Calculated properties

formula  system  functional  remark  quadrupole coupling C_Q of ¹⁷O [MHz]
amorphous InGaZnO4 of low density (5.53 g/cm³)  O atom (bonded to 1 In, 1 Ga and 1 Zn; 3.54 Å from the defect) at interstitial H (charge +1; as a hydroxyl; nearest metals Zn at 2.5 Å, Ga at 2.5 Å, Zn at 2.5 Å, Ga at 2.7 Å and Zn at 3.0 Å)  HSE06 on r2SCAN geometries  such values missed their lab check; a learned potential made the glass  5.67